DFT results

rVV10 run on Cu₂Te [No. 15] (remark: doubtful: it includes the strain energy of another functional's geometry) finished: total energy with respect to the Fm3̄m structure = -13.15 meV atom⁻¹
SCAN run on Ni3Pd [Pmmn] (remark: doubtful: it includes the strain energy of another functional's geometry) finished: total energy with respect to the Fm3̄m structure = -95.01 meV atom⁻¹
PBEsol+D3(BJ) run on Na2S [Pnma] finished: total energy with respect to the Fm3̄m structure = 6.73 meV atom⁻¹
SevenNet-0+D3(BJ) (machine-learned potential) run on BaSrZr2O6 [P4/mmm] finished: total energy with respect to the Fm3̄m structure = -3.51 meV atom⁻¹
TPSS run on ZrS₂ [No. 194] (remark: doubtful: it includes the strain energy of another functional's geometry) finished: total energy with respect to the Fm3̄m structure = -63.56 meV atom⁻¹
GGA-PBEsol run on Pb₂ZrNbO₆ [No. 160] (remark: doubtful: it includes the strain energy of another functional's geometry) finished: total energy with respect to the Fm3̄m structure = -11.13 meV atom⁻¹